DFT results

SrTiBr6 (R-3m); PBEsol (remark: doubtful); hole conductivity effective mass (directional harmonic mean): 3.290 m₀
rhombohedral B₂NP (No. 160); r²SCAN; hole conductivity effective mass (directional harmonic mean): 0.289 m₀
rhombohedral Mg₃MnSe₂Te₂ (No. 160); PBEsol (remark: not the ground state; doubtful: the gap is so narrow that the bands may be inverted); hole conductivity effective mass (directional harmonic mean): 0.310 m₀
Rb2Ag2ThO4 (C2/m); r²SCAN; hole conductivity effective mass (directional harmonic mean): 1.846 m₀
monoclinic SrN₃I (No. 11); r²SCAN (remark: doubtful); hole conductivity effective mass (directional harmonic mean): 0.876 m₀
rhombohedral Sc₃In₃AlN₇ (No. 160); MGGAC; hole conductivity effective mass (directional harmonic mean): 0.560 m₀
orthorhombic Ca₂PtO₄ (No. 55); r²SCAN (remark: doubtful); hole conductivity effective mass (directional harmonic mean): 2.080 m₀
trigonal Mg₂HgZn₃O₆ (No. 156); r²SCAN (remark: doubtful: the gap is so narrow that the bands may be inverted); hole conductivity effective mass (directional harmonic mean): 0.602 m₀
Zn2AsBr (P-4m2); TASK (remark: doubtful); hole conductivity effective mass (directional harmonic mean): 0.419 m₀
rhombohedral BaSrAsI (No. 160); LDA (remark: doubtful); hole conductivity effective mass (directional harmonic mean): 0.612 m₀
trigonal LiInTe₂ (No. 156); r²SCAN+rVV10; hole conductivity effective mass (directional harmonic mean): 0.396 m₀
monoclinic Li₅TlO₄ (No. 10); LDA (remark: doubtful); hole conductivity effective mass (directional harmonic mean): 1.394 m₀